Simulation summary

Compound, Symmetry, System, Functional, Remark, Result
CdGe2Br6, C2/m, on the lattice of PbGe2Br6, r²SCAN+rVV10, -, mean distance to the nearest neighbour 2.827 Å; mean distance from the Cd site to its 6 nearest neighbours 2.818 Å
MnAl6Ge2, P-62m, on the lattice of MnAl6Si2, DFT (r2SCAN), -, mean distance to the nearest neighbour 2.484 Å; mean distance from the Ge site to its 9 nearest neighbours 2.689 Å
Al4ZrTi2O12, R-3, "+3% uniaxial strain along [11-20], other dimensions held", DFT (r2SCAN), -, mean distance to the nearest neighbour 1.888 Å; shortest distance from Zr to its first shell of neighbours 2.126 Å; longest distance from Zr to its first shell of neighbours 2.144 Å
ordered Cd0.5Hg0.25Zn0.25Te, Cm, +3% shear strain between [001] and [010], hybrid DFT (HSE06), -, mean distance to the nearest neighbour 2.749 Å; shortest distance from Hg to its first shell of neighbours 2.821 Å; longest distance from Hg to its first shell of neighbours 2.835 Å
BaZrN2, R-3m, "+1.6% biaxial strain in the (10-10) plane, other dimensions held", DFT (r2SCAN), -, mean distance to the nearest neighbour 2.428 Å; shortest distance from N to its first shell of neighbours 2.295 Å; longest distance from N to its first shell of neighbours 2.321 Å
VPtSe2Te2, -, "sheet, on the lattice of TaPtSe2Te2", DFT (PBEsol), -, mean distance to the nearest neighbour 2.521 Å; height between the outermost atoms 3.508 Å; mean distance from the V site to its 8 nearest neighbours 2.714 Å
BaRhO6Br, P312, on the lattice of BaRhO6I, DFT (r2SCAN), doubtful: two programs disagree under PBEsol, mean distance to the nearest neighbour 2.009 Å; mean distance from the Br site to its 6 nearest neighbours 1.913 Å
Zn4MnSe4Te, I-4, on the lattice of Cd4MnSe4Te, hybrid DFT (HSE06), -, mean distance to the nearest neighbour 2.636 Å; mean distance from the Zn site to its 4 nearest neighbours 2.666 Å